{"compound": "Bi6GeSe10", "space_group": "R-3m", "method": "r²SCAN+rVV10", "electric field gradient Vzz at Ge [×10²¹ V/m²]": 0.31, "quadrupole asymmetry parameter for germanium": 0.00, "abs(CQ) for Ge [MHz]": 1.48, "frequency of the uppermost Ge NQR line [MHz]": 0.246}
{"compound": "TiCuGeSi", "space_group": "P4/nmm", "method": "r²SCAN", "average Bader charge of Ti [e]": 1.32, "average Bader charge of Cu [e]": -0.14, "average Bader charge of Ge [e]": -0.66, "average Bader charge of Si [e]": -0.52}
{"compound": "Sr2GaSn", "space_group": "Amm2", "method": "r²SCAN", "real part of the dielectric constant at a wavelength of 633 nm": 5.5, "dielectric loss factor ε″ at 633 nm wavelength": 18}
{"compound": "InZn2Cu", "space_group": "P21/m", "method": "r²SCAN", "bulk elastic modulus [GPa]": 81}
{"compound": "Pt7GaGe2Bi2", "space_group": "I4/mmm", "method": "r²SCAN", "computed VBM–CBM gap [eV]": 0.00}
{"compound": "ScP2O7", "space_group": "P21", "method": "r²SCAN", "magnetisation μ0M [T]": 0.078}
{"compound": "RhCoSr3O6", "space_group": "C2/c", "method": "r²SCAN+U", "magnetisation μ0M [T]": 0.32}
{"compound": "Sr2PdGa5", "space_group": "Cmcm", "method": "r²SCAN", "reflectance at 450 nm [%]": 57, "reflectance at 550 nm [%]": 60, "reflectance at 633 nm [%]": 58, "reflectance at 650 nm [%]": 59}
{"compound": "Y8SiP3Se4", "space_group": "R-3m", "method": "r²SCAN", "free-carrier plasma frequency [eV]": 4.25, "√⟨v_F²⟩ [×10⁵ m/s]": 7.41, "ρ0λ product [×10⁻¹⁶ Ω m²]": 21.0, "lowest free-carrier plasma energy [eV]": 3.75, "plasma frequency along the direction where it is highest [eV]": 4.48, "resistivity × MFP along the best axis [×10⁻¹⁶ Ω m²]": 19.2}
{"compound": "Ti2CN", "space_group": "P4/mmm", "method": "r²SCAN", "Fermi-level density of states [per eV per atom]": 0.31}
{"compound": "Ni12Co3Cr", "space_group": "P4/mmm", "method": "r²SCAN", "3d-projected electron count per Cr site in the occupied bands": 5.2, "band center ε_3d − EF of occupied Cr states [eV]": -1.92, "3d-projected electron count per Co site in the occupied bands": 7.7, "band center ε_3d − EF of occupied Co states [eV]": -3.24, "3d-projected electron count per Ni site in the occupied bands": 8.8, "band center ε_3d − EF of occupied Ni states [eV]": -2.43}
{"compound": "Pd4HgF12", "space_group": "I4/mmm", "method": "r²SCAN", "free-carrier plasma frequency [eV]": 1.86, "√⟨v_F²⟩ [×10⁵ m/s]": 4.73, "ρ0λ product [×10⁻¹⁶ Ω m²]": 68.7, "lowest free-carrier plasma energy [eV]": 0.60, "plasma frequency along the direction where it is highest [eV]": 3.12, "resistivity × MFP along the best axis [×10⁻¹⁶ Ω m²]": 25.0}